DFT results

Calculations on Sc$_3$O$_2$F$_5$ [Pnma, #62] (at T = 300 K) with r²SCAN yield a lattice thermal conductivity (a) of 6.0 W/(m K), a lattice thermal conductivity (b) of 3.0 W/(m K) and a lattice thermal conductivity (c) of 4.3 W/(m K). With r²SCAN+rVV10, we obtain for ScYSrTe$_4$ [P2/m, #10] (at T = 600 K) a lattice thermal conductivity of 1.6 W/(m K), an isotopically pure lattice thermal conductivity of 1.6 W/(m K), a lattice thermal conductivity in 100 nm grains of 1.3 W/(m K), a lattice thermal diffusivity of 1.3 mm²/s, an isochoric heat capacity of 1.20 MJ/(m³ K) and a heat capacity weighted anharmonic linewidth percent of frequency of 3.6. With r²SCAN+rVV10, we obtain for Al$_2$SrSe$_2$S$_2$ [Cccm, #66] (at T = 600 K) a lattice thermal conductivity of 1.4 W/(m K), an isotopically pure lattice thermal conductivity of 1.4 W/(m K), a lattice thermal conductivity in 100 nm grains of 1.2 W/(m K), a lattice thermal diffusivity of 0.89 mm²/s, an isochoric heat capacity of 1.61 MJ/(m³ K) and a heat capacity weighted anharmonic linewidth percent of frequency of 3.7. With r²SCAN+rVV10, we obtain for Ba2CaTe3 [P-3m1] (at 300 K) a lattice thermal conductivity (a) of 3.7 W/(m K), a lattice thermal conductivity (b) of 3.7 W/(m K) and a lattice thermal conductivity (c) of 4.4 W/(m K). Calculations on In$_2$SrN$_2$ [P6$_3$/mmc, #194] (at T = 300 K) with r²SCAN yield a lattice thermal conductivity (a) of 17 W/(m K), a lattice thermal conductivity (b) of 17 W/(m K) and a lattice thermal conductivity (c) of 10 W/(m K). With r²SCAN, we obtain for MnMg$_6$S$_8$ [Fm$\bar{3}$m, #225] (at T = 600 K) a lattice thermal conductivity of 3.1 W/(m K), an isotopically pure lattice thermal conductivity of 3.1 W/(m K), a lattice thermal conductivity in 100 nm grains of 2.6 W/(m K), a lattice thermal diffusivity of 1.4 mm²/s, an isochoric heat capacity of 2.20 MJ/(m³ K) and a heat capacity weighted anharmonic linewidth percent of frequency of 3.3. With r²SCAN, we obtain for TiCu$_4$Te$_4$ [I$\bar{4}$2m, #121] (at T = 300 K) a lattice thermal conductivity of 3.8 W/(m K), an isotopically pure lattice thermal conductivity of 3.8 W/(m K), a lattice thermal conductivity in 100 nm grains of 2.0 W/(m K), a lattice thermal diffusivity of 2.3 mm²/s, an isochoric heat capacity of 1.67 MJ/(m³ K) and a heat capacity weighted anharmonic linewidth percent of frequency of 2.0. With r²SCAN, we obtain for Ba2GeSi3O10 [P21] (at 300 K) a lattice thermal conductivity of 1.4 W/(m K), an isotopically pure lattice thermal conductivity of 1.4 W/(m K), a lattice thermal conductivity in 100 nm grains of 1.2 W/(m K), a lattice thermal diffusivity of 0.77 mm²/s, an isochoric heat capacity of 1.84 MJ/(m³ K) and a heat capacity weighted anharmonic linewidth percent of frequency of 3.9.